First-principles data

Q: What does DFT-r2SCAN give for MnW5 (Cmmm) (nonmagnetic calculation)?
A: The density of states within about 0.4 eV of the Fermi level is 0.757 states/eV per atom.

Task: estimate the DFT-r2SCAN result for MgSnS2 (Pmmm).
Answer: density of states within about 0.4 eV of the Fermi level 0.052 states/eV per atom

Task: estimate the DFT-r2SCAN result for Mg4Co8Al3Si (Pm-3m) (remark: doubtful).
Answer: density of states within about 0.4 eV of the Fermi level 0.466 states/eV per atom

Task: estimate the TM result for Zr4Te5S3 (Cm) (remark: doubtful: the average over energy may be far from the value at the Fermi level itself, and can even change the other way).
Answer: density of states within about 0.4 eV of the Fermi level 0.221 states/eV per atom

Q: What does DFT (LDA) give for In9SnBi2 (P4/mmm) (+1% biaxial strain in the (001) plane, other dimensions held)?
A: The density of states within about 0.4 eV of the Fermi level is 0.505 states/eV per atom.

Q: What does DFT-r2SCAN give for CrGeAl2 (I4/mmm)?
A: The density of states within about 0.4 eV of the Fermi level is 0.389 states/eV per atom and the largest spin moment on one atom is 2.854 μB.

Q: What does DFT (LDA) give for MoNbS4 (Amm2)?
A: The density of states within about 0.4 eV of the Fermi level is 0.382 states/eV per atom.

Task: estimate the DFT-r2SCAN result for Ni2GeS4 (Fd-3m).
Answer: density of states within about 0.4 eV of the Fermi level 0.699 states/eV per atom

Q: What does DFT-HSE06 give for Ni9AuSn2 (P-3m1)?
A: The density of states within about 0.4 eV of the Fermi level is 0.569 states/eV per atom.

Q: What does MGGAC give for In4CdS3 (P2/c)?
A: The density of states within about 0.4 eV of the Fermi level is 0.264 states/eV per atom.

Task: estimate the MS-B86bl result for Ba4Au2O (P21/m).
Answer: density of states within about 0.4 eV of the Fermi level 0.666 states/eV per atom

Q: What does r²SCAN+SOC give for Nb8Co4SnSb3 (Cm)?
A: The density of states within about 0.4 eV of the Fermi level is 0.709 states/eV per atom.